Calculated properties

tetragonal Ca2Pd3PtSb4 [P-4m2] by r2SCAN → hyperbolic window width 0.00 eV, absorptive part ε2 of the interband dielectric function averaged from 800 to 2500 nm 38